Computed values

formula & space group & case & functional & remark & photon energy at which absorption reaches 1 per μm [eV] \\
\hline
LiCdInSe$_{3}$ & Cm, No. 8 & - & r2SCAN+rVV10 with independent particles and HSE06's gap, where absorption reaches 1 per μm & - & 2.16 \\
orthorhombic germanium monoselenide & - & gap: HSE06, wavelength: 589, thickness: 500 & r2SCAN+D4 with independent particles and HSE06's gap, where absorption reaches 1 per μm & 0.53 eV above the gap & 1.91 \\